compound & symmetry & method & mean distance from Pb to its nearest neighbour [Å] \\
\hline
Pb3SrSb2O & #44 & r2SCAN & 2.644 \\